## single Co adatom on monolayer h-BN under 3% of biaxial tension
transition-state theory on HSE06//r²SCAN+rVV10 with r²SCAN+rVV10's prefactor results
remark: the same calculation in r2SCAN+rVV10 missed its lab check on barriers; only a scale, as the barrier is under 3 kT
hopping rate per path in the easiest direction at 25 °C: 1.2e+12 s⁻¹
hopping rate per path in the easiest direction at 100 °C: 1.5e+12 s⁻¹
hopping rate per path in the easiest direction at 250 °C: 1.9e+12 s⁻¹
hopping rate per path in the easiest direction at 400 °C: 2.2e+12 s⁻¹